First-principles data

PbSrAsBr (space group Pmm2); PBE+D3(BJ); calculated density: 4.418 g cm⁻³; mean distance to the closest neighbouring atom: 2.875 angstrom; lattice parameter a: 4.290 angstrom; lattice constant b: 5.124 angstrom; c-axis lattice parameter: 7.689 angstrom; average of the 2 shortest interatomic distances from the Br site: 2.961 angstrom
AlRuBi2O6 (space group R-3); PBEsol; calculated density: 9.294 g cm⁻³; mean distance to the closest neighbouring atom: 2.020 angstrom; lattice parameter a: 5.590 angstrom; c-axis lattice parameter: 12.71 angstrom; average of the 6 shortest interatomic distances from the Ru site: 2.050 angstrom